## wurtzite CdSe (P63mc) with In on 6.25% of the Cd sites (1.1×10²¹ cm⁻³), periodic array of neutral dopants, at the undoped r2SCAN+rVV10 lattice
r²SCAN results
remark: not checked against measurements
average linear lattice strain if the cell were allowed to relax: 0.372 %
stress-free strain along c: 0.417 %
basal-plane strain upon cell relaxation: 0.349 %
linear lattice strain per unit dopant concentration: 3.38 Å³
calculated ΔEg from dopant-induced strain only: -0.028 eV

## MgAl2O4 spinel (space group Fd-3m), Pd substitutional on Mg
HSE06 results
emission FWHM at room temperature for hole capture in charge state -1: 0.71 eV

## bixbyite In2O3 (space group Ia-3), Mg–Si complex (Mg_In–Si_In), charge +1, spin 1/2, on the In site with 6 O at a mean 2.18 Å and the In site with 6 O at a mean 2.19 Å, about C1 symmetry, nucleus: In with 6 O at 2.12 to 2.29 Å, 2.24 Å from the atom with the most spin
HSE06 results
remark: a lower, rearranged state exists; the isotropic part lacks core polarization
principal ¹¹⁵In hyperfine coupling constant of smallest magnitude: -61.5 MHz
intermediate-magnitude principal value of the ¹¹⁵In hyperfine tensor: -62.2 MHz
principal ¹¹⁵In hyperfine coupling constant of largest magnitude: -69.6 MHz

## SiI2–MoSi2(110) adsorption system (tetragonal substrate, molybdenum/silicon surface termination)
rev-vdW-DF2 results
remark: some starts fell apart, so it may be short-lived
d(I_ads–Mo_surf), shortest: 2.88 Å
shortest silicon-silicon bond from adsorbate to surface: 2.31 Å
d(Si_ads–Mo_surf), shortest: 2.53 Å
longest intra-adsorbate I-Si bond length: 2.83 Å

## TS of the protolysis SiCl(CH3)(OCH3)2(g) + CH3OH(g) → SiCl(OCH3)3(g) + CH4(g), on the singlet surface
ωB97X-D3(BJ) results
length of the Si-C bond being cleaved: 2.12 Å
Mayer bond order for the Si-C bond being cleaved: 0.75
length of the H-O bond being cleaved: 1.15 Å
Mayer bond order for the H-O bond being cleaved: 0.49
forming Si–O bond length: 1.80 Å
MBO(Si···O) for the bond being formed: 0.73

## amorphous In-Ga-Zn oxide (In:Ga:Zn = 1:4:1), O atom (neighbours Ga at 1.86 Å (which has 4 O), Ga at 1.94 Å (5 O), Zn at 2.05 Å (4 O), Zn at 2.17 Å (4 O); 2.48 Å from the defect) at an O vacancy holding one H (charge -1; as H on metal; the missing O was bonded to 3 Ga and 1 Zn; nearest metals Ga at 1.5 Å, Ga at 1.8 Å, Zn at 2.2 Å, Ga at 2.4 Å and Zn at 3.4 Å)
LAK ΔSCF on r2SCAN geometries results
remark: not checked against measurements; a learned potential made the glass; it may ionize in a larger cell; metals trap two of the electrons, and in HSE06 such forms are almost never as stable as charge +1; without the cell's charged background, about 0.2 eV higher per unit of positive charge
oxygen 1s core-level binding energy minus its mean value in the film without defects: -0.19 eV

## β-Si3N4(0001) with 6.0 NH2/nm² and 6.0 NH/nm², band of the rock of CH3 bonded to C (mixed with the rock of CH2 bonded to C and Ru; the lower in wavenumber of 2 such; 2 modes per cell) at the reacting site after the step Ru(dmbd)(CO)3 → Ru(dmbd)(CO)2* + CO (dmbd = 2,3-dimethylbutadiene), cell area 1.5 nm²
rev-vdW-DF2 results
remark: such values missed their lab check in r2SCAN+rVV10; the product may have lower forms
intensity-weighted harmonic frequency ΣI_iω_i/ΣI_i: 971 cm^-1

## Si2N2O (space group Cmc21), F on O's site next to a vacancy of Si, charge -2, C1 symmetry, atom: the defect's F, with 1 Si as neighbours
RPBE at r2SCAN's lattice results
Einstein frequency along the stiffest axis (all other atoms fixed): 690 cm^-1